First-principles data

The Al-Mg pair (Al_Zn–Mg_Zn) in InGaZnO₄ [P2/m] (Ga and Zn ordered in rows, charge +1, atom: Al with 5 O at 1.79 to 2.23 Å, part of the defect) was studied in DFT-r2SCAN, where its QTAIM atomic charge of Al in the ground state equals 2.50 e.
Within scalar-relativistic Hartree-Fock, the isolated neutral Fe–Br diatomic system (collision: head-on, energy: CM frame, electronic state: lowest found) (remark: not checked against measurements) is found to have a classical turning point at 1000 eV of 0.567 Å and a classical turning point at 3000 eV of 0.393 Å.
Within RPBE//r2SCAN+rVV10, the reaction C2H4(g) → C2H4* (addition to dangling bonds; one C atom bonds to each site) at the two atoms of one dimer (bare Ge and bare Ge) on Si(001)-(2×1) with all other surface sites capped by Cl (2.36 nm² surface cell) (remark: not checked against measurements) is found to have an E_ads before reaction (negative = bound) of -0.19 eV and an E_rxn (product vs. separated reactants) of -0.86 eV.
fcc Pb ((110) single crystal, in-plane transport perpendicular to [11̄0], fully diffuse surface scattering (p = 0)) was studied in r2SCAN + a Boltzmann size-effect model (remark: the phonons aren't converged; the lattice has imaginary phonons at 295 K in one or more functionals), where its 295 K resistivity of a 5 nm-thick film equals 25.3 uOhm cm, its 295 K resistivity of a 10 nm-thick film equals 21.8 uOhm cm and its 295 K resistivity of a 20 nm-thick film equals 19.8 uOhm cm.
An As atom (bonded to 2 Ga at 2.43 to 2.52 Å and 2 In at 2.64 to 2.66 Å; 4.0 Å from the defect's centre; 4.9 Å into the In0.5Ga0.5As from the interface) at an As vacancy (charge +1; 4.8 Å into the In0.5Ga0.5As from the interface) in a stack of Al2O3 on cation-terminated In0.5Ga0.5As(001) was studied in r2SCAN ΔSCF on HSE06 geometries (remark: atoms' shifts narrowly missed their lab check; one small model of the interface; the alloy is an ordered stand-in), where its As 3d binding energy shift referenced to the average in the interior of defect-free In₀.₅Ga₀.₅As equals 0.40 eV.
An inhibitor layer of acetylacetone (enol) (bound by Hacac + OH* → C5H7O2* + H2O) on amorphous Ta2O5 with 4.7 OH per nm² (1.27 nm² cell) was studied in rev-vdW-DF2//r2SCAN+rVV10 (remark: r2SCAN+rVV10 missed its lab check on layers' densities and losses; one patch of a glass that a learned potential made; the slab has a lower form), where its saturation coverage θ_sat (filled until no sites remain or further molecules gain over 1.0 eV less than the first) equals 3.1 molecules per nm².
Li on In's site in bixbyite In2O3 [Ia-3] (on the In site with 6 O neighbours at a mean 2.19 Å, net spin 1 μB at charge -1 and 0 μB at charge -2) was studied in DFT-r2SCAN (remark: one charge is never the lowest (negative U); the host also self-traps holes; from an extrapolated curve; such barriers missed their lab check, and real ones can be far lower), where its hole capture barrier Eb (classical, CCD, initial charge state q = -2) equals 0.08 eV and its Eb (Marcus), hole capture, q = -2 equals 0.01 eV.
The B-C pair (B_Si–Cᵢ) in c-Si (energetically preferred configuration in each charge state) was studied in DFT-HSE06, where its change in defect formation energy at -1.5% volumetric strain under hydrostatic deformation, charge state 0 equals -19 meV, its change in defect formation energy at +1.5% volumetric strain under hydrostatic deformation, charge state 0 equals 18 meV, its change in defect formation energy at -2% biaxial strain in the (001) plane, most favorable orientation, charge state 0 equals -339 meV, its change in defect formation energy at +2% biaxial strain in the (001) plane, most favorable orientation, charge state 0 equals -132 meV, its change in defect formation energy at -1% strain under uniaxial stress along [110] for charge state 0, most favorable orientation equals -103 meV and its change in defect formation energy at +1% strain under uniaxial stress along [110] for charge state 0, most favorable orientation equals -31 meV.
the fcc Rh(111) / L10 TiAl(101) junction (listed from the bottom up, matched at 13:6 surface cells, strained by up to 1%, each crystal's close-packed rows turned from the last one's by 16°) was studied in LDA + Landauer transport (remark: the same calculation in r2SCAN missed its lab check on sharp joins of pure metals; an idealized interface; its magnetic state is unsure), where its spin-up areal resistance equals 2.15 fΩ m² and its spin-down channel area-specific resistance equals 2.15 fΩ m².
Within DFT-r2SCAN, a Zn atom (bonded to 4 O; 3.97 Å from the defect) at an O vacancy (charge 0; the missing O was bonded to 4 Zn; nearest metals Zn at 1.5 Å, Zn at 1.6 Å, Zn at 2.3 Å, Zn at 2.4 Å and Zn at 3.6 Å) in amorphous gallium zinc oxide with an atomic Ga:Zn ratio of 1:5 (remark: not checked against measurements; a learned potential made the glass; with the core hole its sign may differ) is found to have a Zn 1s binding energy shift without final-state effects, relative to the Zn average in the defect-free film of -0.73 eV and an initial-state Zn 1s core-level binding energy shift relative to the same atom in the defect-free structure of -0.06 eV.
Within DFT-r2SCAN, InGaZnO₄ (space group R3m) doped with 1.4×10²¹ cm⁻³ W on 11.1% of the Zn sites (host crystal with unmixed Ga and Zn layers at its undoped r2SCAN lattice constants, regularly spaced neutral dopants on sites with mirror symmetry only, without spin-orbit effects) (remark: not checked against measurements) is found to have a percentage contribution of tungsten to the conduction band minimum (CBM) of 0.9 % and a CBM exchange splitting ΔEex (minority − majority) of 0.036 eV.
Within rev-vdW-DF2//r2SCAN+rVV10, the reaction O-H* + MoO2Cl2 → O-MoO2Cl* + HCl on OH-terminated amorphous TiO₂ (4.1 OH nm⁻²) (1.46 nm² supercell) (remark: r2SCAN+rVV10 missed its lab check on barriers; a higher saddle may lie on the way; one patch of a glass that a learned potential made) is found to have an activation energy from the adsorbed state of 0.46 eV and a transition-state energy relative to the separated reactants of -0.62 eV.
Within r2SCAN+rVV10, monoclinic HfO₂, space group P21/c, doped with magnesium (3.12% of cation sites) and containing 1.56% compensating oxygen vacancies (on a (111) polar-phase template at +1% epitaxial strain, in its own energetically favored orientation, one Hf₃₁MgO₆₃ quasirandom configuration) is found to have a mean Bader charge on Mg atoms of 1.76 e, a mean Bader charge on Hf atoms of 2.71 e and a mean Bader charge on O atoms of -1.36 e.
Within LAK + Boltzmann transport with a constant mean free path, Hf₂Ge [I4/mcm] (relaxed using the r2SCAN functional) (remark: the same calculation in r2SCAN missed its lab check; so anisotropic that a polycrystal's value can lie far from the mean) is found to have an ordinary Hall coefficient for B ∥ a and ωcτ ≪ 1 at 295 K (RH < 0 for electrons) of 0.720 ×10⁻¹⁰ m³/C, a normal Hall coefficient at 295 K in a weak magnetic field parallel to c (negative for n-type conduction) of 13.2 ×10⁻¹⁰ m³/C and an ordinary ⟨RH⟩ (295 K, B → 0, orientation average) of 4.87 ×10⁻¹⁰ m³/C.
the aqueous cleavage of the Si-N bond of Si(NH2)2F-NHSiH3 (a cluster model of silicon nitride) by H3PO4 (3 further explicit waters, etchant at 1 mol/L, associative path) was studied in PBE0-D3(BJ)/SMD//B3LYP-D4 (remark: this method missed its lab check; probably overstates the barrier, as another protonated group would leave first; ωB97M-V's Si-N barriers are far below those from measured etch rates), where its Gibbs energy of activation at 25 °C taken as the largest increase from the reactants or any preceding minimum equals 28.7 kJ/mol and its decadic logarithm of the Eyring–Polanyi rate per bond in s⁻¹ at 25 °C with etchant at 1 mol dm⁻³ equals 7.8.
the gas-phase reaction AlBr2Cl → AlBrCl + Br was studied in PBE0-D3(BJ) (remark: not checked against measurements), where its ΔH_rxn at 298 K equals 398.5 kJ/mol and its entropy of reaction at 298 K and 1 bar equals 138 J/(mol K).
Within scalar-relativistic r2SCAN, the isolated neutral Fe–Kr diatomic system (lowest of the calculated electronic states) is found to have a HOMO energy at 0.6 Å of -5.91 eV, a HOMO energy at 0.7 Å of -5.19 eV, a HOMO energy at 0.8 Å of -5.68 eV, a HOMO energy at 0.9 Å of -5.72 eV, a HOMO energy at 1 Å of -4.85 eV and a HOMO energy at 1.1 Å of -4.98 eV.
the formation of HCl* and Zn* from ZnCl* and H* on Ru(0001) was studied in harmonic transition-state theory on RPBE//rev-vdW-DF2, where its log10 of the forward reaction rate per site in s⁻¹ at unit coverages and 200 °C equals -4.2, its log10 of the forward reaction rate per site in s⁻¹ at unit coverages and 300 °C equals -1.0, its log10 of the forward reaction rate per site in s⁻¹ at unit coverages and 400 °C equals 1.4 and its log10 of the site-normalized backward rate constant in s⁻¹ at unit coverages, 300 °C equals 13.1.
Within rev-vdW-DF2, the Si-terminated MoSi₂(101̄1) slab (hexagonal bulk structure) with MoO₂Cl₂ adsorbed is found to have a nearest surface Si distance from adsorbate Mo of 2.54 Å, a d_min(Mo_ads-Mo_surf) of 2.85 Å, a nearest surface Si distance from adsorbate Cl of 2.15 Å, a nearest surface Si distance from adsorbate O of 1.69 Å, a nearest surface Mo distance from adsorbate O of 2.15 Å and a largest Mo-Cl bond length inside the adsorbate of 2.77 Å.
Within r2SCAN+rVV10, benzene adsorbed on bare W(110) (coverage 0.88 per nm², intact) (remark: this method missed its lab check) is found to have an adsorption energy E_ads (negative = exothermic) of -2.93 eV.
the 3C polytype of SiC (F-43m) with tellurium substituting for 6.25% of the silicon at a dopant density of 3.0×10²¹ cm⁻³ (periodic charge-neutral doping, pristine r2SCAN lattice constants, SOC not included) was studied in LAK on r2SCAN geometries (remark: not checked against measurements), where its EF − E_CBM of the pure host at equal electron concentration with a homogeneous compensating background charge equals 1.415 eV.
Within r2SCAN with half a core hole, an O atom (neighbours In at 2.10 Å (which has 5 O), In at 2.10 Å (5 O), In at 2.19 Å (5 O), In at 2.60 Å (6 O)) in In-Ga-Zn oxide (amorphous, 5:1:6 metal atomic ratio) (defect-free, melt-quenched sample 1, broadened by 1 eV, energy scale aligned to the experimental peak of ZnO) (remark: not checked against measurements; a learned potential made the glass) is found to have an O K-edge absorption intensity at the top of peak 1 of 4 (as a cross section) of 1.24 Mb, an oxygen K-edge photoabsorption cross section at peak 2 of 4 of 0.87 Mb, an O K-edge NEXAFS cross section at the 3rd of 4 maxima of 0.99 Mb and an O K-edge absorption cross section at the 4th of 4 peaks of 0.60 Mb.
Interstitial O in HfZrO4 [Pc] (polar orthorhombic phase, Hf and Zr in alternate (001) planes, charge -2, atom: Hf with 8 O at 2.06 to 2.32 Å, 2.1 Å from the defect) was studied in PBEsol ΔSCF on r2SCAN geometries (remark: such values missed their lab check, which had only other elements; the frozen core may make Hf's shifts 10 to 20% too large), where its Hf 4f binding energy shift with respect to the pristine bulk equals -0.52 eV.
Within DFT-r2SCAN, a Zn atom (neighbours O at 1.90, 1.98 and 2.15 Å; H at 1.62 Å; nearest metal Ga at 2.63 Å; 1.62 Å from the defect) at an O vacancy holding one H (charge -1; as H on metal; the missing O was bonded to 2 In, 1 Ga and 1 Zn; nearest metals In at 2.1 Å, Zn at 2.1 Å, Ga at 2.1 Å, In at 2.2 Å and Zn at 3.3 Å) in amorphous In-Ga-Zn oxide (In:Ga:Zn = 2:1:3) (remark: such values missed their lab check; a learned potential made the glass; metals trap two of the electrons, and in HSE06 such forms are almost never as stable as charge +1; includes a lasting rearrangement of the glass) is found to have a QCC C_Q for Zn-67 of 26.7 MHz and an electric field gradient asymmetry parameter of 0.49.